DFT results

rev-vdW-DF2 gives AuO2F6 (P-1) (at 2 GPa) a largest spin moment on one atom of 0.424 μB.